{"compound": "single Hf atom adsorbed at an A-type, square-microfaceted step of Pd(111)", "method": "PBEsol", "remark": "the adatom is metastable, as it's lower once it enters or rearranges the surface", "energy at the lower step edge relative to the terrace [eV]": -1.440}
{"compound": "single Al atom adsorbed at an A-type, square-microfaceted step of Re(0001)", "method": "RPBE", "energy at the lower step edge relative to the terrace [eV]": -0.987}